CHGNet 0.3.0 (machine-learned potential) run on Si [R-3m, No. 166], neutral single vacancy, (111) biaxial strain ε = +1%, 32-atom cell, relative to the pure elements finished: defect formation enthalpy ΔHf = 0.87 eV; vs experiment: Si (Fd-3m): vacancy formation energy 3.85 eV (neutral vacancy)
GGA-PBE run on K3TlCl4 [Pm-3m, No. 221] finished: static dielectric constant κ = 10.0
GGA-PBE run on ZrO2 [P42/nmc, No. 137], Zr-site Nb, 1 of 8 replaced (remark: doubtful) finished: max. atomic spin moment ms = 0.726 μB
HSE06 run on Ge2BiSbTe5 [Cm, No. 8], (010) surface plane, film thickness 9.2 Å (remark: doubtful: differences from other cells or methods may come from unequal k-meshes, smearings or other settings) finished: E_vac − E_VBM = 5.01 eV
LDA run on GaSe [P-6m2, No. 187], Ga-site Si (site 2 of 2), 1 of 16 replaced (remark: doubtful: it includes the strain energy of another functional's geometry) finished: substitution energy E_sub = 1.62 eV
Stillinger-Weber (force field) run on CdZnTeSe [R3m, No. 160] (remark: doubtful: the cell and its end members may not have kept one structure) finished: formation energy referenced to the R3m phases of CdZnSe2 and CdZnTe2 = -18.70 meV/atom
HSE06 run on AgInSeS [I212121, No. 24] finished: theoretical band gap = 0.69 eV
GGA-PBEsol run on InAlPAs [R3m], (11-20) surface, 8.2 Å film finished: E_vac − E_VBM = 5.34 eV
r²SCAN run on NbRuCoAl [P4mm, No. 99], (110) surface plane, film thickness 6.5 Å (remark: doubtful: it includes the strain energy of another functional's geometry) finished: surface energy γ = 1.97 J/m^2
SevenNet-0 (machine-learned potential) run on B20 CoGe [P213, No. 198], (001) surface plane, film thickness 9.3 Å finished: surface energy γ = 0.95 J/m^2
MACE-MPA-0 (machine-learned potential) run on AgSbSeTe [P3m1, No. 156] finished: ΔEf = -0.12 eV/atom
GGA-PBEsol run on Hf2TiC3 [P-3m1, No. 164], Ti-site Mn, 1 of 4 replaced finished: average DOS within approximately ±0.4 eV of the Fermi level = 0.176 states/eV per atom, spin polarization near the Fermi level = -3.52 %, cell spin magnetic moment = 2.597 μB, max. atomic spin moment ms = 2.362 μB
GGA-PBE run on Li2IrReO6 [R-3, No. 148] finished: ΔEf = -1.52 eV/atom
r²SCAN run on wurtzite CdSe, Se-site Sb, dopant: Sb, 12.5% finished: lattice parameter a = 4.338 Å, unit-cell parameter c = 7.255 Å, mean dopant-site bond length (CN = 4) = 2.761 Å, relative change in volume per atom = 2.151 %
LDA run on Mo, (001) surface plane, film thickness 6.3 Å (remark: doubtful: it includes the strain energy of another functional's geometry) finished: surface energy γ = 3.81 J/m^2; vs experiment: Mo (bcc, Im-3m): mean surface energy 2.2 J/m²
r2SCAN+D3(BJ) run on wurtzite InN [P63mc], (11-20) surface, 9.0 Å film finished: EA = 4.94 eV; vs experiment: InN (P63mc): electron affinity 5.8 eV